Calculated properties

When the (10-1) facet of patrónite (VS<sub>4</sub>) (S (out of 3 S) termination above 2 S (out of 3 S) and S) is calculated with r²SCAN+rVV10, the local magnetic moment of the topmost V atoms is 0.96 μB. When the (11-1) surface of Ba3Er2Cu2PtO10 [C2/m] (ending in O over BaCu) is calculated with r²SCAN (remark: 4f moments left out), the local magnetic moment of the topmost Cu atoms is 0.52 μB. We ran r²SCAN+rVV10 on the (110) surface of C12H12Cl4Cu2N6 [C2/c] (ending in H over H (out of CH2), N, H, CH (out of CH2), C and 2 C) and found that its local magnetic moment of the topmost Cu atoms is 0.57 μB. We ran r²SCAN+U on triclinic CaCrP<sub>2</sub>O<sub>7</sub>(100) surface [P-1, no. 2] (O termination above O, O and Ca) and found that its local magnetic moment of the topmost Cr atoms is 3.13 μB. When tetragonal YbOs<sub>2</sub>Si<sub>2</sub>(103) surface [I4/mmm, no. 139] (Os termination above Si) is calculated with r²SCAN, the local magnetic moment of the topmost Yb atoms is 0.28 μB. When the (001) facet of triclinic CaZnFe(AsO<sub>4</sub>)<sub>2</sub>(O<sub>2</sub>) [P-1, no. 2] (half a plane of CaO<sub>2</sub> termination above As) is calculated with r²SCAN+U, the local magnetic moment of the topmost O atoms is 0.01 μB and the local magnetic moment of the topmost Fe atoms is 3.91 μB. We ran r²SCAN on the (10-11) surface of Y6IrO12 [R-3] (ending in O over O and Y) and found that its local magnetic moment of the topmost Ir atoms is 1.14 μB. We ran r²SCAN on tetragonal MnGaSn(101) surface [I4/mmm, no. 139] (half a plane of Ga termination above half a plane of Mn, half a plane of Ga and Sn) and found that its local magnetic moment of the topmost Mn atoms is 3.85 μB. We ran r²SCAN+U on the (010) surface of BaCr2(P2O7)2 [P-1] (ending in half a plane of Ba over O) and found that its local magnetic moment of the topmost Cr atoms is 2.35 μB. When the (2-1-16) surface of Ti2Te3 [R-3] (ending in 3 Te over Ti) is calculated with r²SCAN+rVV10, the local magnetic moment of the topmost Ti atoms is 0.72 μB. We ran r²SCAN on cubic Co<sub>3</sub>CdN(110) surface [Pm-3m, no. 221] (half a plane of Co termination above CoCdN) and found that its local magnetic moment of the topmost Co atoms is 1.85 μB. When monoclinic CrF<sub>4</sub>(310) surface [C2/c, no. 15] (F termination above F and 2 F) is calculated with r²SCAN+U+rVV10, the local magnetic moment of the topmost Cr atoms is 1.53 μB. We ran r²SCAN on the (001) facet of yttrium manganese silicide (YMn₂Si₂) [I4/mmm] (a half-occupied layer of Y termination above Si) and found that its local magnetic moment of the topmost Mn atoms is 2.61 μB. When the (112) surface of UFeGa5 [P4/mmm] (ending in 2 Ga over UFeGa) is calculated with r²SCAN, the local magnetic moment of the topmost Fe atoms is 2.35 μB and the local magnetic moment of the topmost U atoms is 2.40 μB. We ran r²SCAN on the (101) surface of L10 MnPd [P4/mmm] (ending in MnPd over MnPd) and found that its local magnetic moment of the topmost Mn atoms is 4.27 μB. When hexagonal ScZrIn(11-20) surface [P6<sub>3</sub>/mmc, no. 194] (ScZrIn termination above ScZrIn) is calculated with r²SCAN, the local magnetic moment of the topmost Zr atoms is 0.64 μB.